We ran r2SCAN with the coupling to phonons on NaSc2S3 [C2/m] (spin-orbit: if heavy) and found that its Sommerfeld coefficient γ in r2SCAN, with any correction for spin-orbit coupling is 7.95 mJ/(mol K²).